{"formula": "calcite-type vanadium(III) borate", "xc": "DFT-r2SCAN", "V spin moment [Bohr magnetons]": 1.59}
{"formula": "C15 ZrV₂", "sg": "Fd3̄m", "xc": "revTPSS", "V spin moment [Bohr magnetons]": 0.00}
{"formula": "vanadium metal", "sg": "Im3̄m", "xc": "PBE0", "V spin moment [Bohr magnetons]": 0.59}
{"formula": "cubic trivanadium silicide", "xc": "r2SCAN+D3", "V spin moment [Bohr magnetons]": 0.18}
{"formula": "rock salt vanadium mononitride", "xc": "HSE06+D3", "V spin moment [Bohr magnetons]": 1.30}
{"formula": "cubic vanadium(II) oxide", "xc": "r2SCAN+U", "V spin moment [Bohr magnetons]": 2.17}
{"formula": "BaV6O11", "sg": "P63/mmc", "xc": "rev-vdW-DF2", "V spin moment [Bohr magnetons]": 1.15}
{"formula": "full-Heusler Ru₂VSi", "xc": "r2SCAN+D4", "V spin moment [Bohr magnetons]": 0.93}
{"formula": "VCo₃", "sg": "P6₃/mmc", "xc": "r2SCAN0", "V spin moment [Bohr magnetons]": 2.54, "Co spin moment [Bohr magnetons]": 2.15}
{"formula": "A15-type V₃Ge", "xc": "rVV10", "V spin moment [Bohr magnetons]": 0.00}
{"formula": "D022 vanadium trialuminide", "xc": "vdW-DF3-opt2", "V spin moment [Bohr magnetons]": 0.00}
{"formula": "pentavanadium trisilicide", "sg": "I4/mcm", "xc": "rVV10", "V spin moment [Bohr magnetons]": 0.00}
{"formula": "VAu2", "sg": "Cmcm", "xc": "RPBE", "V spin moment [Bohr magnetons]": 2.09}
{"formula": "D022 VPt3", "sg": "I4/mmm", "experimental value": "VPt3 (phase not stated): ordered moment 1 μB (for V, 1.7 K, atomically ordered)", "xc": "SCAN", "V spin moment [Bohr magnetons]": 1.27, "Pt spin moment [Bohr magnetons]": 0.10}
{"formula": "NaVSi2O6", "sg": "C2/c", "xc": "r2SCAN+D3", "V spin moment [Bohr magnetons]": 1.49}
{"formula": "lacunar spinel GaV₄Se₈", "sg": "F4̄3m", "xc": "HSEsol", "V spin moment [Bohr magnetons]": 1.75}